formula, space group, system, theory, result
4H-gallium selenide, -, +4.5% biaxial strain in the (0001) plane, MACE-MPA-0+D3(BJ) (machine-learned potential), elastic strain energy 30.41 meV/atom; ⟨σ∥⟩ (tension positive) 4.078 GPa
orthorhombic BeCd2HgSe4, "Pmm2, No. 25", -, PBEsol, calculated Eg^dir 0.403 eV
cubic ZrSiO4 (zirconium silicate), "F-43m, No. 216", -, HSEsol, calculated Eg^dir 6.508 eV
WNb, Pm-3m, at 8 GPa, PBEsol, volume 16.0 Å³/atom